| compound | system | theory | remark | Rice-Wang change in the work of separation per solute atom (negative if embrittling) (solute at its most stable site on either fracture surface) [eV] |
|---|---|---|---|---|
| F at the Σ17 (410)[001] symmetric tilt grain boundary in fcc Cu | one solute atom per 0.79 nm² | RPBE | only its sign in r2SCAN was checked against measurements | -1.62 |
| P at the Σ5 (210)[001] symmetric tilt grain boundary in bcc W | one solute atom per 0.90 nm² | GGA-PBEsol | only its sign in r2SCAN was checked against measurements; may depend strongly on the coverage | -1.46 |